First-principles data

The (010) surface of GdFeC2 (Amm2) (13.5 Å film) was studied in r²SCAN, where its net spin moment equals 2.24 μB/atom.

Within r²SCAN, UPtGe (Imm2) is found to have a net spin moment of 0.76 μB/atom.

Ti2RuRhCo2Al2 (P-4m2) was studied in GGA-PBEsol, where its net spin moment equals 0.00 μB/atom.

Within r²SCAN, Sr2LaFeO6 (Fm-3m) (remark: not the ground state) is found to have a net spin moment of 0.30 μB/atom.

Within GGA-PBEsol, Mn2FePdCoNi (I4mm) is found to have a net spin moment of 2.07 μB/atom.

Within GGA-PBEsol, Fe2PtCoNi5 (Cm) is found to have a net spin moment of 1.18 μB/atom.

Within GGA-PBEsol, CoCrP2(010) (P2_1/m) (10.7 Å thick film) is found to have a net spin moment of 0.13 μB/atom.

The (110) surface of Zr3Mn2Au (P4/mmm) (6.7 Å film) was studied in GGA-PBEsol, where its net spin moment equals 0.45 μB/atom.

When FePd3 (Cu3Au type, Pm-3m) is measured, the saturation moment per atom is 1 μB (approximate value). FePd3 (R-3m) was studied in PBEsol+SOC, where its net spin moment equals 0.96 μB/atom.

Within HSE12s, Rb2LiTiCl6 (P-3m1) is found to have a net spin moment of 0.10 μB/atom.

A freestanding sheet of VSn2PtS8 (Cm) (1-layer) was studied in HSE06+D3(BJ), where its net spin moment equals 0.08 μB/atom.

IrCoCuAl(110) (F-43m) (4.1 Å thick film) was studied in GGA-PBEsol, where its net spin moment equals 0.47 μB/atom.

A slab cut parallel to the (110) plane of V4WRu (t ≈ 8 Å, outermost Ru atoms replaced with Rh) was studied in r²SCAN, where its net spin moment equals 0.14 μB/atom.

Within GGA-PBEsol, KOsF6 (R-3) is found to have a net spin moment of 0.38 μB/atom.

Within GGA-PBEsol, a slab cut parallel to the (010) plane of FePd5 (t ≈ 11 Å, outermost Pd atoms replaced with Ni) is found to have a net spin moment of 0.92 μB/atom.

A slab cut parallel to the (100) plane of FeIr2Pt (t ≈ 8 Å, outermost Fe atoms replaced with Mn) was studied in LDA, where its net spin moment equals 0.89 μB/atom.

A slab cut parallel to the (100) plane of Fe2Pt2Ni5 (thickness: approx. 12 Å, indexing: ordered cell, substitution: Mn for outermost Ni) was studied in LDA, where its net spin moment equals 1.60 μB/atom.

Within GGA-PBEsol, the (11-20) surface of Ru3Rh3Co2 (R-3m) (4.0 Å film) is found to have a net spin moment of 0.40 μB/atom.

Within AM05, Co4Pt5Ni(110) (P4/mmm) (7.5 Å thick film) is found to have a net spin moment of 1.03 μB/atom.

VPd3 (Pm-3m) was studied in GGA-PBEsol, where its net spin moment equals 0.31 μB/atom.

Within GGA-PBEsol, Zr2FeSi2(010) (C2/m) (7.7 Å thick film) is found to have a net spin moment of 0.23 μB/atom.

YMoO3(100) (Pnma) (5.9 Å thick film) was studied in GGA-PBEsol (remark: not the ground state; doubtful: the cells may be in different spin or electronic states, so their differences needn't come from the stated change), where its net spin moment equals 0.00 μB/atom.

rutile VO2 (P42/mnm) was studied in HSE12s, where its net spin moment equals 0.33 μB/atom.

Cu4MnTe2Se2 (C2) was studied in HSE06, where its net spin moment equals 0.36 μB/atom.